DFT results

According to DLPNO-CCSD(T)/CBS//B3LYP-D4 plus ωB97M-V/SMD solvation with no outer waters and a literature proton hydration energy, the aqueous equilibrium [In(C5H7O2)(H2O)4]²⁺ ⇌ [In(C5H7O2)(OH)(H2O)3]⁺ + H⁺ (ligand, in any protonation state: acetylacetonate) (remark: the same calculation in ωB97M-V/SMD missed its lab check; the method's mean absolute error on like measurements is 4.4 log units; a structure keeps a stray imaginary mode) has an acidity constant pK_a at 25 °C of 1.3.
At the r2SCAN-D4/SMD//B3LYP-D4 with no outer waters and a literature proton hydration energy level, the reaction CH₃N₄⁺(aq) ⇌ CH₂N₄(aq) + H⁺(aq) (ligand, in any protonation state: tetrazolate) (remark: the same calculation in ωB97M-V/SMD missed its lab check; the method's mean absolute error on like measurements is 3.4 log units) shows an acidity constant pK_a at 25 °C of -6.3.